DFT results

1. monoclinic ZrO2, Cl incorporated on the O sublattice paired with F in an interstitial position, charge -1, spin 1/2, on the O site with 3 Zr at a mean 2.09 Å, about C1 symmetry, nucleus: Cl with 4 Zr at 2.48 to 2.85 Å, 5 O at 2.54 to 2.82 Å and 1 F at 2.55 Å, part of the defect, 2.48 Å from the atom with the most spin: PBEsol on HSE06 geometries (remark: the sign means little, as η is near 1) quadrupole coupling eQVzz/h of ³⁵Cl -12.2 MHz
2. alpha-Al2O3 (R-3c), Ca on Al's site next to Cl on O's site, charge +2, spin 1, about C1 symmetry, nucleus: Cl with 3 Al at 2.14 to 2.25 Å and 1 Ca at 2.50 Å, part of the defect, 6.03 Å from the atom with the most spin: DD-PBE0 on HSE06 geometries quadrupole coupling eQVzz/h of ³⁵Cl -13.5 MHz, net spin on the atom (in its Voronoi cell) 0.006 electrons
3. 4H-SiC, Cl incorporated on the C sublattice paired with F in an interstitial position, 4H polytype, charge -1, spin 1/2, on the hexagonal site of C, about C1 symmetry, nucleus: Cl with 3 Si at 2.03 to 2.53 Å and 1 F at 2.20 Å, part of the defect, 2.53 Å from the atom with the most spin: HSE (remark: the sign means little, as η is near 1) quadrupole coupling eQVzz/h of ³⁵Cl 15.0 MHz, field-gradient asymmetry η 0.99